First-principles data

Formula  Symmetry  Case  Theory  Remark  Result
cubic BN  -  Cl_{i} migration, path: the lowest for long-range travel, charge +1  DFT-r2SCAN  not checked against measurements  lowest principal value of the migration dipole tensor, P_saddle − ⟨P_ground⟩ with the ground state averaged over its orientations (positive when it dilates the lattice) -23.1 eV; intermediate principal component of the activation elastic dipole, saddle point minus orientation-averaged ground state (positive if it expands the crystal) -8.8 eV; max. principal value of the migration dipole tensor, transition state minus orientational average of the ground state (> 0 for expansion) 22.4 eV
O_i defect in amorphous In-Ga-Zn oxide, cation ratio In:Ga:Zn = 10:1:1  -  site relaxing to an O–O peroxide dimer in the 0 charge state, with neighbors Ga at 1.87 Å and In at 2.24 Å on one end, two In at 2.21 and 2.30 Å on the other  DFT-HSE06  a learned potential made the glass; not checked against measurements, and a related check on crystals missed; a single hole may be bound too weakly; one site in one model  (-/0) level's depth below the conduction band minimum -0.43 eV; (2-/-) level's depth below the conduction band minimum 1.03 eV; (-/0) level relative to the valence band maximum 2.50 eV; (2-/-) level relative to the valence band maximum 1.05 eV
alpha-Al2O3  R-3c  Mg on Al's site, charge 0, spin 1/2, about C1 symmetry, nucleus: Mg with 6 O at 1.90 to 2.34 Å, part of the defect, 2.34 Å from the atom with the most spin  r²SCAN on HSE06 geometries  the isotropic part lacks core polarization  ²⁵Mg Fermi contact term a_iso 1.96 MHz; anisotropic ²⁵Mg hyperfine coupling constant b (A∥ = a + 2b) -0.31 MHz
m-HfO2  -  O_{i}–H_{i} pair, lowest-energy configuration for each charge state  DFT-r2SCAN  the pair may not be bound; one charge would lose its carrier to a band; not checked against measurements  (+/2+) level relative to the valence band maximum -0.04 eV; dε(+2/+1)/dP, referenced to the VBM -34 meV/GPa; pressure coefficient of the energy separation from the (+2/+1) level up to the CBM 39 meV/GPa
gas-phase reaction HfCp(NMe2)3 + HF → HfCpF(NMe2)2 + HNMe2  -  -  CCSD(T)//PBE0-D3(BJ)  not checked against measurements; the reactants first form a complex; the barrier from the reactants' complex may be much higher  enthalpy of activation at 298 K (one step, relative to separated reactants) -45.5 kJ/mol
gas-phase reaction V(SMe)4 → V(SMe)3 + SMe  -  -  PBE0-D3(BJ)  -  d_reactant(V-S), leaving ligand 2.202 Å; sum of Wiberg-Mayer bond orders to the leaving ligand 1.07; inverse compliance constant of the breaking bond 212 N/m; Bader charge of the leaving ligand in the reactant -0.40 e; D_e to unrelaxed fragments 285 kJ/mol
gas-phase electron-impact dissociative ionization e + HfF3Cl → HfF3⁺ + Cl + 2e  -  -  CCSD(T)//ωB97X-D3(BJ)  not checked against measurements  thermochemical threshold at 0 K 13.32 eV
interstitial Cl in amorphous InGaZnO4  -  at a site where it rests at charge -1 as a chloride ion, with Cl bonded to In at 2.57 Å, In at 2.81 Å, In at 2.93 Å, Fermi level at the conduction band minimum, against ½Cl2  HISS  a learned potential made the glass; not checked against measurements; one site in one model; includes a lasting rearrangement of the glass  E_f (q = -1) -1.68 eV
GaN (space group P6_3mc) doped with 6.1×10²⁰ cm⁻³ of Be replacing 1.39% of the Ga atoms  -  periodically repeated neutral dopants, lattice constants fixed at the undoped r2SCAN values, no SOC  TASK on r²SCAN geometries  the same calculation in HSE06 missed its lab check  c-axis optical mass m*_opt (undoped host, rigid bands, same hole concentration) 1.47 m0; rigid-band in-plane (⊥ c) optical effective mass of the undoped host at the same hole density 1.41 m0
reaction Hf(N(CH3)2)N* + H* → HfN* + HN(CH3)2* on Hf/N-terminated HfN(100)  -  -  RPBE//rev-vdW-DF2  this method puts whole depositions too far uphill; the program warned about an electronic state  Δ_rE for separately adsorbed species 0.99 eV
(Sr, Zr)-codoped w-GaN with Sr on 12.5% and Zr on 12.5% of cation sites  -  fully relaxed Ga36Sr6Zr6N48 supercell, one special quasi-random structure  r²SCAN+rVV10  -  density ρ 5.752 g/cm³; effective polar phonon frequency perpendicular to the c axis 473 cm⁻¹; c-axis effective polar phonon wavenumber 441 cm⁻¹
Ta  Im-3m  under a constant hydrostatic pressure of 8 GPa, in tension along [100], other stresses relaxed, stress and strain counted from the hydrostatic state  DFT-r2SCAN  not checked against measurements  ideal strength in tension (first peak of the true stress vs. strain curve) 15.8 GPa; engineering strain corresponding to the ideal tensile strength 16.5 %
V_O in a-In-Ga-O (In:Ga = 1:2)  -  180-atom supercell, sample 4  HSE06 (relaxed in HSE06) + transition-state theory with r²SCAN prefactors  a learned potential made the glass; not checked against measurements; corrected for the glass's own relaxation  log10 of the defect diffusion coefficient in cm²/s for charge state +2 at 100 °C -17.9; log10 of the defect diffusion coefficient in cm²/s for charge state +2 at 200 °C -14.4; log10 of the defect diffusion coefficient in cm²/s for charge state +2 at 300 °C -12.2; log10 of the defect diffusion coefficient in cm²/s for charge state +2 at 400 °C -10.6
the gas-phase dissociation SF3Br → SF2Br + F  -  -  r²SCAN-D4//ωB97X-D3(BJ)  not checked against measurements  BDE(0 K) 3.65 eV
CoBe12  No. 139  after r2SCAN structural relaxation  PBEsol + Boltzmann transport with a constant mean free path  the same calculation in r2SCAN missed its lab check  ordinary R_H (B ∥ a, B → 0, 295 K) 4.84 ×10⁻¹⁰ m³/C; low-field ordinary Hall coefficient R_H at 295 K for B ∥ c -4.35 ×10⁻¹⁰ m³/C; ordinary ⟨R_H⟩ (295 K, B → 0, orientation average) 1.77 ×10⁻¹⁰ m³/C
AlP  No. 216  substitutional Sc on the Al site at the (111) intrinsic stacking fault, charge state 0, relative to its bulk site  PBEsol on rescaled r²SCAN geometries (VASP)  not checked against measurements  segregation energy in a hexagonally stacked layer 0.4 Å from the fault centre towards the cation face -0.071 eV; site energy at 2.8 Å from the fault center toward the anion face (hexagonal stacking) -0.028 eV